Simulation summary

With PBE+D3, we obtain for InGaO3 II a formation energy from the elements of -1.77 eV/atom.